hexagonal Mo₄TcP₅ (space group No. 187)
functional: PBEsol
formation energy: -0.73 eV/atom